{"compound": "PbWS2Se2", "space_group": "P2/m", "method": "rev-vdW-DF2", "formation energy [eV per atom]": -0.36}
{"compound": "PdNi3Ge4", "space_group": "Pm", "method": "optB86b-vdW", "remark": "doubtful: it includes the strain energy of another functional's geometry", "formation energy [eV per atom]": -0.34}